Computed values

| crystal | space group | system | theory | remark | result |
|---|---|---|---|---|---|
| Mo3S6Se2Ta | P-6m2 | - | r²SCAN+D3(BJ) | - | mean density of states in a window of roughly ±0.4 eV centred on EF 0.187 states/eV per atom |
| AlC2Ta2W | P3m1 | - | N12 | - | mean density of states in a window of roughly ±0.4 eV centred on EF 0.415 states/eV per atom |
| Te2Y6Zn | P-62m | - | r²SCAN+SOC | - | mean density of states in a window of roughly ±0.4 eV centred on EF 1.166 states/eV per atom |
| AlMoV2 | P4_2/mmc | Mo-site Cr, site fraction 1/8 | r²SCAN+rVV10 | - | mean density of states in a window of roughly ±0.4 eV centred on EF 1.143 states/eV per atom |
| CrCoB | Fmmm | neutral Cr vacancy, 36-atom cell | GGA-PBEsol | - | mean density of states in a window of roughly ±0.4 eV centred on EF 0.980 states/eV per atom; spin polarisation near the Fermi level 0.26 %; total spin moment per cell 8.779 Bohr magnetons; highest spin moment of any atom 0.696 Bohr magnetons |
| ordered NbAs0.25P0.75 | Cm | As-site Si (site 2 of 2), site fraction 1/4 | r²SCAN | - | mean density of states in a window of roughly ±0.4 eV centred on EF 0.347 states/eV per atom |
| S3Se3Sn2Ta | P3m1 | Se-site As (site 1 of 3), site fraction 1/12 | r²SCAN+D3(BJ) | - | mean density of states in a window of roughly ±0.4 eV centred on EF 0.275 states/eV per atom |
| Al3Ga2PtSc3 | P-62m | Sc-site Mn, site fraction 1/9 | HISS | - | mean density of states in a window of roughly ±0.4 eV centred on EF 0.166 states/eV per atom; spin polarisation near the Fermi level 9.18 %; total spin moment per cell 4.772 Bohr magnetons; highest spin moment of any atom 4.555 Bohr magnetons |
| C6Ca | P6_3/mmc | - | HISS+SOC | - | mean density of states in a window of roughly ±0.4 eV centred on EF 0.158 states/eV per atom |
| Zr3Ge | I-4 | - | r²SCAN | - | mean density of states in a window of roughly ±0.4 eV centred on EF 0.916 states/eV per atom |
| tungsten diboride | R-3m | - | LAK | - | mean density of states in a window of roughly ±0.4 eV centred on EF 0.273 states/eV per atom |
| FeMnNi14 | P4/mmm | neutral Mn-on-Ni antisite (site 2 of 5), 32-site supercell | r²SCAN+rVV10 | - | mean density of states in a window of roughly ±0.4 eV centred on EF 0.833 states/eV per atom; spin polarisation near the Fermi level -63.63 %; total spin moment per cell 35.65 Bohr magnetons; highest spin moment of any atom 3.570 Bohr magnetons |
| Al9Cu2Ir | P4/mmm | Al-site Sn (site 4 of 4), site fraction 1/36 | MS1 | - | mean density of states in a window of roughly ±0.4 eV centred on EF 0.338 states/eV per atom |
| C7Si6Ta | R3m | C-site N (site 2 of 7), doped with 14.3% nitrogen | HSE03 | - | mean density of states in a window of roughly ±0.4 eV centred on EF 0.135 states/eV per atom |
| L21 AlCo2Fe | - | Fe-site Cu, doped with 12.5% copper | optB86b-vdW | - | mean density of states in a window of roughly ±0.4 eV centred on EF 0.529 states/eV per atom; spin polarisation near the Fermi level -10.63 %; total spin moment per cell 33.29 Bohr magnetons; highest spin moment of any atom 2.678 Bohr magnetons |
| AuCu6In | P-6m2 | neutral Cu vacancy (site 1 of 2), 24-site supercell | GGA-PBEsol | - | mean density of states in a window of roughly ±0.4 eV centred on EF 0.292 states/eV per atom |
| YScCu | P31m | neutral Y vacancy, 27-atom cell | GGA-PBEsol | - | mean density of states in a window of roughly ±0.4 eV centred on EF 0.985 states/eV per atom |
| Al5Ba5In | P-6m2 | Al-site Cd (4-fold site), site fraction 1/15 | HSE03 | doubtful: the cells may differ in a second way, such as a distortion that only some of them made, so their differences needn't come from the stated change | mean density of states in a window of roughly ±0.4 eV centred on EF 0.576 states/eV per atom |
| tetragonal CoMoO6Sr2 | - | - | HSE06 | not the ground state | mean density of states in a window of roughly ±0.4 eV centred on EF 0.000 states/eV per atom; highest spin moment of any atom 2.688 Bohr magnetons |
| S8TaZr3 | R-3m | neutral C at an interstitial site, 24-site supercell | TM | - | mean density of states in a window of roughly ±0.4 eV centred on EF 0.274 states/eV per atom |
| AlInPSb | P3m1 | neutral P-on-Sb antisite, 36-site supercell | LAK | - | mean density of states in a window of roughly ±0.4 eV centred on EF 0.033 states/eV per atom |
| BiIn3Ni2 | Fmm2 | - | r²SCAN+rVV10 | - | mean density of states in a window of roughly ±0.4 eV centred on EF 0.467 states/eV per atom |
| Ba2InMg6 | C2/m | - | WC | - | mean density of states in a window of roughly ±0.4 eV centred on EF 0.627 states/eV per atom |
| Ag6BaInSr | P3m1 | - | r²SCAN+SOC | - | mean density of states in a window of roughly ±0.4 eV centred on EF 0.396 states/eV per atom |